Computed values

Compound; Space group; Method; Density ρ [g cm⁻³]; Energy above the convex hull of competing phases [meV/atom]; Total DOS at the Fermi energy [per eV per atom]
HfCo₂B₂; I4/mmm; r2SCAN meta-GGA; 10.55; 16; 0.32